Simulation summary

Crystal & Space group & Method & Result \\
\hline
TiTa2W3 & P4/mmm & LDA (VWN) & DOS within ~0.2 eV of E$_F$ 1.061 states/eV per atom \\
Ba3Sc2Cu2O5S2 & I4/mmm & r2SCAN+D3(BJ)-ATM & effective mass of electrons 0.46 m0 \\